{"formula": "cubic diindium trioxide", "case": "S dopant on an O site, μ_S = 0 eV and μ_O = 0 eV, referenced to the elements", "xc": "r2SCAN with HSE06 band edges", "remark": "not checked against measurements", "formation energy with Fermi level at valence band top (charge +2) [eV]": 0.34, "formation energy with Fermi level at valence band top (charge +1) [eV]": 2.15, "formation energy with Fermi level at valence band top (charge 0) [eV]": 3.32, "formation energy with Fermi level in mid gap [eV]": 2.94}
{"formula": "TiO2 with a rutile-type crystal structure", "case": "(100) film clamped to the lattice of SnO2, space group Pnn2, the ideal rutile cell's axes, single domain at 0 K and fixed strain", "xc": "PBEsol", "remark": "the same calculation in r2SCAN+rVV10 missed its lab check; the cell is polar, so this may be a frozen ferroelectric's response; undoped rutile TiO2 comes out much too soft", "permittivity between fields of ±1 MV/cm (normal to the film)": 44.1, "polarization induced by 1 MV/cm (normal to the film) [μC/cm²]": 3.82, "energy density stored at 1 MV/cm (normal to the film) [J/cm³]": 1.91}
{"formula": "one potassium atom on an unsupported 1T-phase TiS2 monolayer with one sulfur vacancy on the upper side", "case": "adsorption from the upper side, 47 sheet atoms per supercell", "xc": "r2SCAN+rVV10", "work function (on the atom's side) [eV]": 4.25}
{"formula": "IrAl", "sg": "Pm-3m", "case": "free-standing 0.64 nm thick (110) film, 3 atomic layers, 300 K, current along [001]", "xc": "RPBE on rescaled r2SCAN geometries", "remark": "not checked against measurements", "ballistic conductance per width (Fermi level shifted by -0.2 eV) [G₀/nm]": 8.52, "ballistic conductance per width (Fermi level shifted by -0.1 eV) [G₀/nm]": 8.64, "ballistic conductance per width (Fermi level shifted by +0.1 eV) [G₀/nm]": 8.31, "ballistic conductance per width (Fermi level shifted by +0.2 eV) [G₀/nm]": 7.86}
{"formula": "hydroxylated (-111) surface of monoclinic HfO2 with 2.3 terminal and 2.3 bridging OH groups per nm²", "case": "surface Hf atom (bonded to 6 O, and to S of the adsorbate; 1.8 Å below the adsorbate-free surface's top heavy atom) beside intact adsorbed MeSH, adsorbate coverage of 0.76 per nm²", "xc": "r2SCAN+rVV10", "shortest bond length Hf-O [Å]": 2.05, "longest bond length Hf-O [Å]": 2.24, "bond length Hf-S (to the adsorbate) [Å]": 2.80}
{"formula": "gaseous RuCl(NH2)", "case": "name: amidochlororuthenium", "xc": "ωB97M-V without VV10//ωB97X-D3(BJ)", "remark": "not checked against measurements", "mean static electronic polarizability [Å³]": 9.72}
{"formula": "Mo(110)-(2×1) with 0.5 ML of O in threefold hollow sites", "case": "C atom (in C2H6N; bonded to 3 H and N; one of 2 alike) of the adsorbed product of the step Ti(NMe2)4 → Ti(NMe2)3* + NMe2*, adsorbate coverage of 0.89 per nm²", "xc": "PBEsol ΔSCF on r2SCAN+rVV10 geometries", "remark": "not checked against measurements; the product may have lower forms", "core-level C 1s binding-energy shift (relative to C bonded to 3 H and N in gaseous Ti(NMe2)4, after adding the adsorbate-free surface's work function) [eV]": -0.51}
{"formula": "reaction SnH2Cl(g) + e⁻ → SnH2⁺(g, loosely bound complex) + Cl⁻(g) + e⁻", "xc": "r2SCAN-D4//ωB97X-D3(BJ)", "remark": "not checked against measurements", "thermochemical threshold energy at 0 K [eV]": 7.29}
{"formula": "tetragonal lead(II) titanate", "case": "Co dopant on a Ti site", "xc": "DD-RSH-CAM", "remark": "a charge may not be stable; this method missed its lab check on levels", "zero phonon line (electron capture at charge -1) [eV]": 2.52, "relaxation energy (electron capture at charge -1) [eV]": 1.40, "mean phonon energy (electron capture at charge -1) [meV]": 75, "lower bound on the Huang Rhys factor (electron capture at charge -1)": 18.5, "classical barrier to nonradiative capture (electron capture at charge -1) [eV]": 0.23, "emission peak if radiative (electron capture at charge -1) [eV]": 1.13}
{"formula": "α-aluminum(III) oxide", "case": "N dopant on an O site", "xc": "DD-RSH-CAM", "remark": "the host's gap may be too wide; this method missed its lab check", "transition level above valence band (0/-1) [eV]": 4.36, "transition level below conduction band (0/-1) [eV]": 5.62}
{"formula": "H abstraction from N2H4* by Me-amd* yielding NH2NH* and HMe-amd* on the (111) surface of copper", "case": "HMe-amd: N,N'-dimethylacetamidine, Me-amd: N,N'-dimethylacetamidinate", "xc": "r2SCAN+rVV10//rev-vdW-DF2", "remark": "not checked against measurements", "reaction energy (each species adsorbed separately) [eV]": 0.00}
{"formula": "gaseous CoF(CO)2", "case": "name: dicarbonylfluorocobalt", "xc": "ωB97M-V//ωB97X-D3(BJ)", "remark": "not checked against measurements; unsure, as CCSD(T) disagrees; spin-contaminated", "adiabatic electron affinity [eV]": 1.41}
{"formula": "GaN (wurtzite), Li content 8.33% and P content 8.33% of cation sites", "case": "unstressed, disorder represented by a single Ga40Li4P4N48 quasirandom cell", "xc": "r2SCAN", "remark": "not checked against measurements", "longitudinal sound speed along c at open circuit [km/s]": 7.52}
{"formula": "adlayer of dmap on Ni/Si-terminated NiSi(010) (axes b < a < c)", "case": "1.16 nm² cell, dmap: 1-dimethylamino-2-propoxide", "xc": "rev-vdW-DF2", "work function (0.9 per nm²) [eV]": 3.62, "mean Bader charge per adsorbate (0.9 per nm²) [e]": -0.83, "work function (1.7 per nm²) [eV]": 2.99, "mean Bader charge per adsorbate (1.7 per nm²) [e]": -0.88, "work function (2.6 per nm²) [eV]": 2.78, "mean Bader charge per adsorbate (2.6 per nm²) [e]": -0.86}
{"formula": "the gas-phase dissociative ionization e⁻ + GaMe(iPr) → GaMe + iPr⁺ + 2 e⁻", "xc": "ωB97M-V//ωB97X-D3(BJ)", "remark": "not checked against measurements", "thermochemical threshold energy at 0 K [eV]": 8.20}
{"formula": "indium gallium zinc oxide", "sg": "P2/m", "case": "Tc dopant on a Ga site, Ga and Zn ordered in rows, charge +2, spin 1, about Cs symmetry, nucleus: Ga with 4 O at 1.85 to 1.90 Å, 3.26 Å from the atom with the most spin", "xc": "PBEsol on HSE06 geometries", "remark": "the isotropic part lacks core polarization", "isotropic ⁶⁹Ga hyperfine coupling a [MHz]": 44.2, "axial ⁶⁹Ga hyperfine coupling b (A∥ = a + 2b) [MHz]": 1.61}